First-principles data

Formula & Symmetry & Case & Theory & Remark & Result \\
\hline
4H-SiC & P63mc & Re on Si's site, 4H polytype, charge +1, spin 1, on the quasi-cubic site of Si, about C3v symmetry, nucleus: C with 4 Si at 1.87 to 1.89 Å, 4.38 Å from the atom with the most spin, mean of 6 alike & DD-PBE0 on HSE06 geometries & - & A_iso(¹³C) 1.33 MHz; ¹³C anisotropic hyperfine parameter b (A∥ = a + 2b) 0.38 MHz; Voronoi spin population of the atom 0.005 electrons \\
C & Fd-3m & Li on C's site, charge 0, spin 3/2, about C3v symmetry, nucleus: C with 4 C at 1.49 to 1.55 Å, 4.16 Å from the atom with the most spin, mean of 3 alike & r2SCAN on HSE06 geometries & in a test radical the isotropic part was over 25% off the all-electron value & A_iso(¹³C) -4.09 MHz; ¹³C anisotropic hyperfine parameter b (A∥ = a + 2b) 0.89 MHz \\